Computed values

r²SCAN with HSE06 band edges run on orthorhombic VBa2N3 [Cmce], S_N center, at (0, 0.1, 0.37), Wyckoff 8f (remark: further charges may be stable) finished: unpaired-spin count for q = +1 = 0.00, unpaired-spin count for q = 0 = 1